Calculated properties

| crystal | system | theory | result |
|---|---|---|---|
| gaseous GeCl4(thf) | thf: tetrahydrofuran | PBE0-D3(BJ) | shortest Ge-Cl distance (centre to ligand) 2.112 Å; longest Ge-Cl distance (centre to ligand) 2.123 Å; Ge-O distance (centre to ligand) 3.254 Å; intrinsic atomic orbital charge on the central Ge 1.03 e; Bader charge on the central Ge 2.00 e |
| gaseous GeCl2(OEt)⁺ | singlet, cation of: dichloro(ethoxo)germanium | ωB97X-D3(BJ) | shortest Ge-Cl distance (center to ligand) 2.039 Å; longest Ge-Cl distance (center to ligand) 2.050 Å; Ge-O distance 1.683 Å; Cl-Ge-Cl angle 120 degrees; smallest Cl-Ge-O angle 118 degrees; largest Cl-Ge-O angle 122 degrees |
| gaseous GeCl4(NCMe) | NCMe: acetonitrile | PBE0-D3(BJ) | shortest Ge-Cl distance (centre to ligand) 2.101 Å; longest Ge-Cl distance (centre to ligand) 2.116 Å; Ge-N distance (centre to ligand) 3.869 Å; intrinsic atomic orbital charge on the central Ge 1.03 e; Bader charge on the central Ge 1.99 e |
| gaseous GeCl3(NCO)⁺ | doublet, cation of: trichloro(isocyanato)germane | ωB97X-D3(BJ) | shortest Ge-Cl distance (center to ligand) 2.060 Å; longest Ge-Cl distance (center to ligand) 2.081 Å; Ge-N distance 1.987 Å; smallest Cl-Ge-Cl angle 116 degrees; largest Cl-Ge-Cl angle 117 degrees; smallest Cl-Ge-N angle 94 degrees |
| gaseous GeCl4(PMe3)⁺ | doublet, in loosely held pieces, cation of: tetrachloro(trimethylphosphine)germanium | ωB97X-D3(BJ) | shortest Ge-Cl distance 2.130 Å; Ge-P distance 4.902 Å |